Computed values

Crystal  Symmetry  System  Method  Remark  Result  experiment
As₂Sb₂Se₃Te₃  -  neutral As-on-Se antisite defect (As(Se)) (next to 1 Sb) in a sheet, periodic cell with 30 atoms  DFT (PBE)  -  theoretical largest eigenvalue gap in the neighborhood of the Fermi level 0.658 eV; theoretical E_gap (HOMO-LUMO) 0.000 eV  -
manganese(II) selenide (MnSe)  R-3m, no. 166  Fe at the Mn position (Fe(Mn)), 1 out of 14  DFT (PBEsol)  doubtful  theoretical largest eigenvalue gap in the neighborhood of the Fermi level 0.341 eV  undoped MnSe (NaCl type, Fm-3m): band gap 2.5 eV
Mg4SnGeSi2N8  P1  B substituting for Si (site 1 of 2), 1 in 4  PBEsol+D3  -  theoretical largest eigenvalue gap in the neighborhood of the Fermi level 2.479 eV; theoretical E_gap (HOMO-LUMO) 0.145 eV  -
Ge₅Si  P3m1, no. 156  -  AM05  -  theoretical largest eigenvalue gap in the neighborhood of the Fermi level 0.267 eV; theoretical E_gap (HOMO-LUMO) 0.267 eV  -